Simulation summary

orthorhombic WTi₂VSi₄ in Pmm2 by AM05 → electronic DOS in a window of about ±0.2 eV centered on the Fermi energy 0.514 states/eV per atom